Calculated properties

amorphous In-Zn-O with In:Zn = 2:1, O atom (bonded to 3 In and 1 Zn; 3.08 Å from the defect) at an O vacancy holding two H (charge +2; as one H on metal and a hydroxyl; the missing O was bonded to 1 In and 2 Zn; nearest metals Zn at 1.7 Å, In at 2.1 Å, Zn at 2.5 Å, In at 3.4 Å and In at 3.5 Å) by r²SCAN (remark: such values missed their lab check; a learned potential made the glass; the sign means little, as η is near 1) => ¹⁷O NMR quadrupolar coupling parameter C_Q 2.74 MHz, ηQ 0.90
an O vacancy with 2 N in place of 2 O beside it near the interface of amorphous Al2O3 on amorphous InGa3Zn2O8, 0.3 Å into the amorphous InGa3Zn2O8 from interface 1 by TASK (remark: one site in one model; a metastable level in HSE06; involves a charge at which two N have bonded as N2 or its anion; includes a wider rearrangement of the stack; the same calculation in HSE06 missed its lab check) => E(+5/+4) − EV, with EV of amorphous InGa3Zn2O8 1.21 eV
additional F atom in a-Ta50N32O18, avg. across cells by r2SCAN on a learned potential's geometries (remark: a learned potential made the glass) => ⟨l⟩ along the easiest endless path 1.6 Å
Zn4SeS3 (P-43m), B on Se's site, an ordered alloy by r2SCAN with HSE06 band edges (remark: a charge may not be stable) => zero-phonon line for electron capture in charge state 0 1.84 eV, Franck–Condon shift for electron capture at charge 0 1.21 eV, mean phonon energy Eph for capture of an electron by the 0 charge state 19 meV, lower bound on the HR factor for electron capture at charge 0 62.2, configuration-coordinate crossing-point barrier for electron capture by the 0 charge state 0.08 eV, PL FWHM (300 K, electron capture, initial charge 0) 0.60 eV
intermediate (IM) on the aqueous-phase pathway for Al–N bond breaking by H3PO4 in the Al(OH)2(H2O)-NH2 cluster model of AlN, 3 further explicit waters, etchant at 1 mol/L, a path on which the metal first binds the new group; at this point: with the bond whole and a new group other than water on the metal by ωB97M-V/SMD//B3LYP-D4 => bond order (Wiberg) of the Al–N linkage to the departing fragment 0.35, intrinsic atomic orbital (IAO) charge on the Al center 1.45 e, partial charge on the leaving nitrogen from intrinsic atomic orbital analysis -0.81 e
hydroxylated α-Al2O3(0001) with a bridging OH density of 15.3 nm⁻², band of the wag of CH2 bonded to two C (one mode per cell) at the reacting site after the step O-H* + Si(nPr)Cl3 → O-Si(nPr)Cl2* + HCl, cell covering 1.4 square nanometres by GGA-PBEsol (remark: not checked against measurements; the product may have lower forms; rough, from few k-points) => IR intensity per cell summed over both in-plane directions 6.2 km/mol
gaseous InMe2(dmp), name: (3-dimethylaminopropyl)dimethylindium (DADI) by G0W0@ωB97X-D3(BJ)//ωB97X-D3(BJ) (remark: not checked against measurements) => IE of occupied level 20, numbered from the top with degenerate levels merged 22.8 eV, IE of occupied level 21, numbered from the top with degenerate levels merged 23.6 eV, IE of occupied level 22, numbered from the top with degenerate levels merged 24.7 eV, IE of occupied level 23, numbered from the top with degenerate levels merged 29.3 eV
wurtzite AlN (P63mc), Hf on Al's site next to Sc on Al's site, charge 0, spin 1/2, about C1 symmetry, nucleus: N with 2 Al at 1.83 to 1.85 Å, 1 Hf at 2.02 Å and 1 Sc at 2.07 Å, 2.07 Å from the atom with the most spin by DD-PBE0 on HSE06 geometries => isotropic part of the nitrogen-14 hyperfine tensor 0.17 MHz, ¹⁴N anisotropic hyperfine constant b (A∥ = a + 2b) 1.80 MHz, ¹⁴N NQCC 0.95 MHz, Voronoi spin population of the atom 0.049 electrons
rearranged form of amorphous Si3N4 with F and NH, one impact of a neutral 15 eV Ar atom, incident along the normal, aimed at a point 0.1 Å from the highest Si atom, on a line that passes 0.69 Å from F 0.6 Å above the top and 0.10 Å from Si 0.8 Å below the top, slab at 0 K, at the moment of the greatest force on the projectile by r2SCAN molecular dynamics (remark: one trajectory, not a mean; a learned potential made the glass) => force on the incident particle 16.9 eV/Å, rNN(projectile–F) 1.74 Å, projectile depth d below the host's uppermost atom (d < 0 above it) -1.98 Å, projectile kinetic energy Ek 7.86 eV
hafnon (HfSiO4), substitutional P on the Si site neighboring interstitial H (P_{Si}–H_{i}), charge 0, atom: O with 1 P at 1.63 Å and 2 Hf at 2.12 to 2.17 Å, 1.6 Å from the defect by PBEsol ΔSCF on r2SCAN geometries (remark: such values missed their lab check) => O 1s BE shift vs. pristine crystal 0.12 eV
amorphous In-Ga oxide (In:Ga = 2:1), O atom (neighbours Ga at 1.99 Å (which has 4 O), In at 2.16 Å (5 O), In at 2.20 Å (5 O), In at 2.28 Å (4 O); 3.99 Å from the defect) at an O vacancy (charge 0; the missing O was bonded to 3 In; nearest metals In at 1.7 Å, In at 2.0 Å, In at 2.2 Å, In at 3.2 Å and In at 3.3 Å) by LAK with a full core hole on r2SCAN geometries (remark: such values missed their lab check; a learned potential made the glass) => E_onset(with defect) − E_onset(without defect) for the same atom's O K-edge absorption 0.60 eV, O K-edge NEXAFS centroid shift referenced to the same atom without the defect -0.02 eV
monoclinic (P21/c) HfO2 with La on 12.5% of the cation sites and compensating vacancies on 3.12% of the O sites, with the dopants filling adjacent cation planes in turn, normal to the polar phase's b axis, stress-free, Hf28La4O62 cell by HSE06 on r2SCAN+rVV10 geometries (remark: not checked against measurements) => calculated band-gap energy (counting any defect levels) 4.93 eV
RuAl (Pm-3m), Mn-O pair (Mn on Al's site and interstitial O), CsCl type structure, 108-site supercell by RPBE on rescaled r2SCAN geometries (remark: not checked against measurements; the lone Mn would take another site where the host is poor in Ru) => binding energy (most stable structure identified, positive for attraction and negative for repulsion) 0.026 eV
alpha-quartz SiO2, substitutional Al on the Si site neighboring substitutional Sn on the Si site (Al_{Si}–Sn_{Si}), charge 0, spin 1/2, about C1 symmetry, nucleus: Sn with 4 O at 1.89 to 1.98 Å, part of the defect, 1.98 Å from the atom with the most spin by DD-PBE0 on HSE06 geometries (remark: HSE06, which gave the structure, may spread the hole too far; the isotropic part lacks core polarization) => Fermi contact term of the ¹¹⁹Sn hyperfine interaction 321 MHz, anisotropic part (A∥ − a)/2 of the ¹¹⁹Sn hyperfine interaction 12.3 MHz
aqueous-phase scission of the silicon–oxygen bond in Si(OH)3-OSi(OSiH3)3 (a molecular model for SiO2) by H3PO4, plus 3 explicit H2O, etchant conc. 1 M, proceeding associatively by ωB97M-V/C-PCM//B3LYP-D4 (remark: this method missed its lab check) => ΔG‡ at 25 °C (maximum rise in G from the reactants or any prior minimum) 62.4 kJ/mol, log10 of the pseudo-first-order Eyring rate constant per bond in s⁻¹ at 25 °C and 1 mol/L etchant 1.9
zinc-blende ZnS, substitutional Ni on the Zn site (Ni_{Zn}), under the most favourable growth conditions for the dopant, Δμ_Ni = -0.14 eV and Δμ_Zn = -1.1 eV relative to the elemental phases by r2SCAN with HSE06 band edges (remark: not checked against measurements) => formation energy (charge +1, Fermi level at VBM) -0.02 eV, formation energy (charge 0, Fermi level at VBM) 0.46 eV, formation energy (charge -1, Fermi level at VBM) 2.73 eV, formation energy (charge -2, Fermi level at VBM) 6.50 eV, defect formation energy E^f for a mid-gap Fermi level 0.46 eV
surface reaction BH3_ads → BH2_ads + H_ads on Ru(10-15) with 11.8 × 10¹⁴ cm⁻² of preadsorbed B, 1.35 nm² of surface per periodic cell by optB88-vdW//rev-vdW-DF2 (remark: not checked against measurements) => ΔEr (each adsorbed species calculated separately) -0.19 eV
amorphous Ga-Zn-O with Ga:Zn = 1:2, O atom (bonded to 2 Ga and 2 Zn; 2.79 Å from the defect) at an O vacancy holding one H (charge +1; as H on metal; the missing O was bonded to 1 Ga and 2 Zn; nearest metals Ga at 1.7 Å, Zn at 2.0 Å, Zn at 2.1 Å, Ga at 3.0 Å and Zn at 3.4 Å) by r²SCAN (remark: such values missed their lab check; a learned potential made the glass) => ¹⁷O NMR quadrupolar coupling parameter C_Q 2.51 MHz, ηQ 0.36
N in fcc Rh: grain-boundary diffusion, Σ9 (114)[1-10] symmetric tilt by GGA-PBEsol (remark: the same calculation in r2SCAN missed its lab check) => interstitial N migration energy along [1-10] 1.03 eV, interstitial N migration energy along [22-1] 2.06 eV
amorphous In-Zn-O with In:Zn = 1:3, O atom (bonded to 2 In and 2 Zn; 2.91 Å from the defect) at an O vacancy holding one H (charge -1; as H on metal; the missing O was bonded to 3 In and 1 Zn; nearest metals Zn at 1.8 Å, In at 1.9 Å, Zn at 2.0 Å, In at 2.8 Å and In at 3.7 Å) by HSE06 on r2SCAN geometries (remark: such values missed their lab check; a learned potential made the glass; it may ionize in a larger cell; metals trap two of the electrons, and in HSE06 such forms are almost never as stable as charge +1; includes a lasting rearrangement of the glass; the sign means little, as η is near 1) => ¹⁷O NMR quadrupolar coupling parameter C_Q 2.57 MHz
bare anatase TiO2(101), F atom (in ClF2; bonded to Cl; F-Cl 1.64 Å) of reacted ClF3 (split into ClF2 (on O) and F (on Ti)), coverage 0.86 per nm² by r2SCAN+rVV10 (remark: other products may be lower) => Δz above the uppermost heavy atom of the adsorbate-free surface 1.6 Å
SiH2I2* → SiH2I* + I* on F-precovered, Si-terminated Mo3Si(110) (14.8 F/nm²), 1.35 nm² of surface per periodic cell by optB88-vdW//rev-vdW-DF2 (remark: the same calculation in rev-vdW-DF2 missed its lab check on clean surfaces' barriers; the surface itself rearranges; the layer rearranges into a lower form than its reference; an adsorbed state may be short-lived; it may split as it lands; the layer has a lower arrangement that the search missed; counts from the reactant's rearranged layer; the top may be too high, as its layer is in a higher form than the reactant's; may include a further rebuilding of the surface; only an estimate, as no saddle converged) => ETS − EIS, with the adsorbed reactant as initial state 2.56 eV
clean Ge(100)-p(2×2) with buckled dimers, C atom (bonded to H and 2 C; C-C 1.38 to 1.48 Å) of intact adsorbed Pt(MeCp)Me3, adsorbate coverage of 0.78 per nm² by HSE06 ΔSCF on r2SCAN+rVV10 geometries (remark: its lab check passed, but had no case like this; partly dissociated, with a bond stretched by over 18%; at best metastable, as a reacted form is lower; less sure, as electrons probably drifted into a level that the hole pulls down) => C 1s core-level binding energy (CLBE, from the surface's pre-adsorption vacuum level, aligned to one measured peak) 289.27 eV
ZrSiO4 (I41/amd), N on O's site next to P on Si's site, charge 0, Cs symmetry, local vibrational mode: the 2nd highest of 2, in a phonon gap by PBEsol at r2SCAN's lattice (remark: its lab check passed, but had no case like this; may lie within the host's longitudinal optical band) => harmonic frequency 674 1/cm
orthorhombic Mo2C (Pbcn), Fe diffusion via vacancies, on the Mo site, paired with a V_Mo, axes a < c < b by RPBE on r2SCAN geometries (remark: not checked against measurements; activation energies built on it missed their lab check) => migration energy along [100] 2.67 eV, Em (3D), upper bound 2.70 eV, highest transition-state energy among the impurity hops, referenced to the ground-state impurity–vacancy complex 1.85 eV
missing As atom with added N near the Al2O3-on-As-terminated-GaAs(001) interface, 0.7 Å inside the GaAs from interface 1, where its top As-terminated (001) surface meets Al2O3 by HSE (remark: one site in one model; one charge is only metastable; this method missed its lab check) => ε(+1/0) − E_VBM, GaAs -0.11 eV
cubic CoSi2 (Fm-3m), added Ge atom, on a Co site, having kicked out the Co atom by RPBE + defect scattering theory (remark: not checked against measurements; less reliable, as a host atom has left its site; probably only metastable against splitting into two defects) => dρ_0/dc (c → 0) 16.6 μΩ cm per at.%
solid W(C5H4tBu)2H2, hypothetical P-1 molecular crystal with 2 formula units in the primitive cell, packing taken from the Mo analog by r2SCAN-D4//rev-vdW-DF2 (remark: the same calculation in rev-vdW-DF2 missed its lab check on differences between like compounds; melting and decomposition are ignored; this method overstates metal-organics' vapor pressures, on average over tenfold) => vapour pressure at 25 °C expressed as log₁₀(p/Pa) -0.9, vapour pressure at 75 °C expressed as log₁₀(p/Pa) 1.6, vapour pressure at 125 °C expressed as log₁₀(p/Pa) 3.6, vapour pressure at 175 °C expressed as log₁₀(p/Pa) 5.0, sublimation temperature at 1 Torr vapor pressure 359 K
otherwise clean Si(111)-2×2 with adatoms, reaction Br* + H* → HBr(g) (recombinative desorption) at an adatom and the nearest rest atom (Ge-Br and Ge-H), calculated in a cell of 1.54 square nanometers by rev-vdW-DF2//r2SCAN+rVV10 (remark: r2SCAN+rVV10 missed its lab check on barriers; no saddle was found) => barrier height ΔE‡ 1.58 eV
an N dangling bond (backed by two Ga and one Al) with Se in place of the N near the interface of SiO2 on the polar faces of Al0.25Ga0.75N, 1.1 Å into the Al0.25Ga0.75N from interface 2, the N face, (000-1), of Al0.25Ga0.75N against SiO2 by HSE (remark: one site in one model; its depth differs with its charge) => M_tot (spin) for charge state +2 0.00 Bohr magnetons, nearest-neighbor distance of the Se atom, to O, charge state +2 1.892 Å, partial charge of the selenium atom from intrinsic atomic orbitals, charge state +2 0.43 e
monoclinic HfO2, substitutional Lu on the Hf site neighboring substitutional Ti on the Hf site (Lu_{Hf}–Ti_{Hf}), charge +1, spin 1, about C1 symmetry, nucleus: O with 2 Hf at 2.13 to 2.21 Å and 1 Lu at 2.30 Å, 5.09 Å from the atom with the most spin by PBEsol on HSE06 geometries => Fermi contact hyperfine coupling a_iso of ¹⁷O -9.31 MHz, anisotropic ¹⁷O hyperfine coupling constant b (A∥ = a + 2b) -34.8 MHz, oxygen-17 quadrupole coupling constant (QCC) -7.39 MHz, Voronoi spin population of the atom 0.489 electrons
uncovered (0001) face of cobalt, surface Co atom (bonded to 9 Co, and to Mg of the adsorbate; 0.1 Å below the adsorbate-free surface's top heavy atom; one of 3 alike) beside intact adsorbed MgCp2, adsorbate coverage of 1.19 per nm² by RPBE ΔSCF on r2SCAN+rVV10 geometries (remark: its lab check passed, but had no case like this; partly dissociated, with a bond stretched by over 18%; its calibration, in a metal, may not carry over; at best metastable, as a reacted form is lower; about the mean of a spin-split line) => Co 2p3/2 BE (vs. EF, one-point calibration to experiment) 778.17 eV